Within DFT-PBEsol, P_{Cu} in Cu3N in No. 221 (on 1 of 24 sublattice sites) is found to have a calculated HOMO-LUMO gap of 0.000 eV.

Within r2SCAN+rVV10, an atomically thin sheet of SnSi4C3Ge2 in No. 44 (1-layer) is found to have a ⟨d_NN⟩ of 2.025 Å, an out-of-plane distance between the outermost atoms of 12.18 Å, an a-axis length of 3.116 Å and a length of lattice vector b of 3.228 Å.

The (010) surface of La5IrGa2 in No. 55 (film thickness 18.1 Å) was studied in HSE12s (remark: doubtful: it includes the strain energy of another functional's geometry), where its surface energy γ equals 0.83 J/m^2.

Within BEEF-vdW, the (010) surface of WInO4 in Cmmm (14.1 Å film) (remark: doubtful: it includes the strain energy of another functional's geometry) is found to have a surface energy γ of 0.68 J/m^2.

P substituting for N (site 5 of 5) in Hf6Zr2CN7 in Pmmm (1 in 14) was studied in DFT-PBEsol, where its substitutional energy equals 3.38 eV.

The (11-20) surface of LaGa2Ge2 in No. 164 (film thickness 8.8 Å) was studied in DFT-r2SCAN, where its ⟨d_NN⟩ equals 2.645 Å, its slab thickness between the outermost nuclei equals 6.795 Å and its separation of the closest pair of atoms equals 2.498 Å.

Within DFT-r2SCAN, a (100) film of HfTaSi (about 11 Å thick (on the ordered crystal's own axes), with Zr for the outermost Ta) is found to have a N(E) within ~0.2 eV of E_F of 0.691 states/eV per atom.

Mg2Si3O8 in No. 12 was studied in SevenNet-l3i5 (machine-learned potential), where its formation energy per atom equals -2.68 eV atom⁻¹.

Si_{C} (site 4 of 7) in Hf4Zr3C7 in No. 8 (on 1 of 21 sublattice sites) was studied in DFT-r2SCAN, where its a-axis length equals 5.760 Å, its length of lattice vector b equals 3.326 Å, its lattice parameter c equals 19.12 Å, its ⟨d_NN⟩ (dopant site, 6-fold coordination) equals 2.511 Å and its relative change in volume per atom equals 2.163 %.

Within SevenNet-0+D3(BJ) (machine-learned potential), In2TeSe in No. 164 is found to have a lowest zone-center optical phonon frequency (negative if imaginary) of 11.77 1/cm.

Within DFT-HSE06, LaNi2BiAs in No. 129 (remark: doubtful) is found to have a N(E) within ~0.2 eV of E_F of 0.338 states/eV per atom.

Pd3Te4 in Fd-3m was studied in DFT-r2SCAN, where its a-axis length equals 11.25 Å.

Within r2SCAN+D3(BJ), the (11-20) surface of KTiS2 in No. 160 (film thickness 5.3 Å) is found to have a N(E) within ~0.2 eV of E_F of 0.286 states/eV per atom.

Within DFT-HSE06, the (110) surface of Mg2GeSiN4 in Pmn21 (8.4 Å film) is found to have a calculated lowest direct bandgap of 3.047 eV.

Within PET-OMat-S (machine-learned potential), Au5Ag6Zn in No. 71 is found to have a G_Hill of 21.02 GPa, a modulus of elasticity (Hill average) of 59.09 GPa, a polycrystalline Poisson's ratio ν (Hill average) of 0.406, a polycrystalline longitudinal sound velocity of 3.146 km s⁻¹, a S-wave velocity of the polycrystalline material of 1.254 km s⁻¹ and a Debye temperature from elastic constants of 162.7 K.

Within SevenNet-l3i5 (machine-learned potential), a neutral Se interstitial in HfTiSe4 in Imma (24-atom cell, from the pure elements) is found to have a formation enthalpy of 1.37 eV.